DFT results

compound & case & functional & result \\
\hline
reactant complex of the gas-phase protolysis MoCp(CO)2(NO) + HCOOH → Mo(HCOO)(CO)2(NO) + CpH & singlet state & ωB97X-D3(BJ) & entropy relative to the separated reactants at 298 K and 1 bar -152.6 J/(mol K); Hirshfeld fragment charge (first reactant) 0.04 e \\
complex of Ta(C2H5)Br4 with Al(C2H5)2Br formed when TaBr5 and Al(C2H5)3 exchange ligands in the gas phase & singlet state & ωB97X-D3(BJ) & entropy relative to the separated reactants at 298 K and 1 bar -193.7 J/(mol K); internuclear distance R(Br–Al) of the additional bond between the two reactant fragments 2.45 Å; MBO(Br–Al) for the additional bond between reactants 1 and 2 0.59; Hirshfeld fragment charge (first reactant) 0.09 e \\